At the r²SCAN with half a core hole level, an O atom (of a hydroxyl; neighbours Zn at 1.90 Å (which has 4 O), Zn at 2.06 Å (4 O), In at 2.32 Å (6 O); H at 1.008 Å; 1.01 Å from the defect) at interstitial H (charge +1; as a hydroxyl; nearest metals Zn at 2.4 Å, Zn at 2.6 Å, Zn at 2.8 Å, Ga at 2.9 Å and In at 3.0 Å) in amorphous In-Ga-Zn-O (In:Ga:Zn = 1:1:2) (1 eV broadening, energies calibrated against the measured ZnO peak) (remark: such values missed their lab check; a learned potential made the glass; includes a lasting rearrangement of the glass) shows an energy of the 5th of 5 peaks in the oxygen K-edge X-ray absorption spectrum of 544.6 eV.
According to r²SCAN with half a core hole, an O atom (neighbours Zn at 2.11 Å (which has 5 O), Zn at 2.16 Å (4 O), In at 2.17 Å (5 O), In at 2.18 Å (3 O); 2.62 Å from the defect) at an O vacancy (charge 0; the missing O was bonded to 2 In and 1 Zn; nearest metals In at 1.2 Å, In at 2.1 Å, Zn at 2.2 Å, Zn at 3.1 Å and In at 3.4 Å) in a-InZnO (In:Zn = 5:1) (1 eV broadening, energies calibrated against the measured ZnO peak) (remark: such values missed their lab check; a learned potential made the glass) has an energy of the 5th of 5 peaks in the oxygen K-edge X-ray absorption spectrum of 544.7 eV.
According to r²SCAN with a full core hole, an O atom (neighbours Ga at 1.81 Å (which has 4 O), In at 2.09 Å (6 O), In at 2.13 Å (5 O)) in a-InGaO (In:Ga = 3:1) (quenched structure 6, no defects, broadening of 1 eV, energy axis shifted so the ZnO peak matches experiment) (remark: such values missed their lab check; a learned potential made the glass) has an energy of the 5th of 5 peaks in the oxygen K-edge X-ray absorption spectrum of 547.1 eV.
According to r²SCAN with a full core hole, an O atom (neighbours In at 2.04 Å (which has 5 O), Zn at 2.06 Å (5 O), Zn at 2.12 Å (4 O), In at 2.13 Å (5 O)) in a-InZnO (In:Zn = 1:2) (quenched structure 2, no defects, broadening of 1 eV, energy axis shifted so the ZnO peak matches experiment) (remark: such values missed their lab check; a learned potential made the glass) has an energy of the 5th of 5 peaks in the oxygen K-edge X-ray absorption spectrum of 545.9 eV.
According to r²SCAN with a full core hole, an O atom (neighbours Ga at 1.77 Å (which has 3 O), Ga at 1.83 Å (4 O), Zn at 2.08 Å (5 O); 3.12 Å from the defect) at an O vacancy (charge +2; the missing O was bonded to 1 In, 1 Ga and 1 Zn; nearest metals In at 2.1 Å, Ga at 2.4 Å, Zn at 2.7 Å, Ga at 3.6 Å and Ga at 3.7 Å) in amorphous InGaZnO4 (cooled at 3 K/ps) (1 eV broadening, energy scale calibrated to ZnO's measured peak) (remark: such values missed their lab check; a learned potential made the glass; includes a lasting rearrangement of the glass) has an energy of the 5th of 5 peaks in the oxygen K-edge X-ray absorption spectrum of 545.8 eV.
According to LAK with a full core hole on r²SCAN geometries, an O atom (neighbours In at 2.09 Å (which has 5 O), In at 2.09 Å (5 O), Zn at 2.17 Å (5 O), In at 2.39 Å (7 O)) in amorphous In-Ga-Zn-O (In:Ga:Zn = 3:2:1) (quenched structure 6, no defects, broadening of 1 eV, energy axis shifted so the ZnO peak matches experiment) (remark: such values missed their lab check; a learned potential made the glass) has an energy of the 5th of 5 peaks in the oxygen K-edge X-ray absorption spectrum of 545.8 eV.
At the r²SCAN with half a core hole level, an O atom (neighbours Ga at 1.83 Å (which has 4 O), In at 2.06 Å (5 O), In at 2.15 Å (5 O)) in a-InGaO (In:Ga = 1:2) (quenched structure 5, no defects, broadening of 1 eV, energy axis shifted so the ZnO peak matches experiment) (remark: such values missed their lab check; a learned potential made the glass) shows an energy of the 5th of 5 peaks in the oxygen K-edge X-ray absorption spectrum of 547.4 eV.